First-principles data

Within RPBE ΔSCF on r²SCAN+rVV10 geometries, a C atom (in a molecule with no bond to the surface; bonded to H and 2 C; one of 5 alike) of intact adsorbed benzaldehyde on Ru(0001)-(1×1)-H with H in all fcc hollows (surface coverage 0.99 nm⁻²) (remark: its lab check passed, but had no case like this; a charge-transfer final state, so the main line may lie higher) is found to have a core-level C 1s binding energy (from the Fermi level, calibrated to one measured line) of 284.00 eV.
Within HSE06 ΔSCF on r²SCAN+rVV10 geometries, a C atom (bonded to H, N and C; one of 2 alike) of intact adsorbed pyridine on F- and NH-terminated amorphous Si3N4 (4.3 and 4.3 per nm², respectively) (surface coverage 0.86 nm⁻²) (remark: its lab check passed, but had no case like this; one small patch, and a learned potential made the glass; the surface is metastable, as it has a lower form; less sure, as electrons probably drifted into a level that the hole pulls down) is found to have a core-level C 1s binding energy (from the vacuum level of the adsorbate-free surface, calibrated to one measured line) of 291.93 eV.
Within r²SCAN ΔSCF on r²SCAN+rVV10 geometries, a C atom (in C10H28GeO2SbSi2; bonded to 3 H and C; one of 2 alike) of the adsorbed product of the step O-Ge(OEt)3* + Sb(SiMe3)3 → O-Ge(OEt)2(Sb(SiMe3)2)* + SiMe3(OEt) (earlier: Ge(OEt)4 binds at O-H and loses OEt as EtOH) on α-cristobalite SiO2(101) with 4.9 single silanols per nm² (coverage 0.61 per nm²) (remark: its lab check passed, but had no case like this; the product may have lower forms; less sure, as electrons probably drifted into a level that the hole pulls down) is found to have a core-level C 1s binding energy (from the vacuum level of the adsorbate-free surface, calibrated to one measured line) of 290.31 eV.
Within PBEsol ΔSCF on r²SCAN+rVV10 geometries, a C atom (in C2H4O2; bonded to 2 O and C, and to Si of the surface) of reacted acetic acid (inserted into a surface Si-Si bond) on bare Si(111) reconstructed 2×2 with adatoms and rest atoms (surface coverage 0.65 nm⁻²) (remark: the real surface's full reconstruction is left out; other products may be lower) is found to have a core-level C 1s binding energy (from the vacuum level of the adsorbate-free surface, calibrated to one measured line) of 291.75 eV.
A C atom (bonded to 3 H and Si; one of 3 alike) of intact adsorbed SiHMe3 on surface-fluorinated (-111)-oriented monoclinic HfO2 (fluorine areal density 18.3 nm⁻²) (surface coverage 0.76 nm⁻²) was studied in PBEsol ΔSCF on r²SCAN+rVV10 geometries (remark: its lab check passed, but had no case like this; the surface is metastable, as it has a lower form; a bond of the surface opens), where its core-level C 1s binding energy (from the vacuum level of the adsorbate-free surface, calibrated to one measured line) equals 289.82 eV.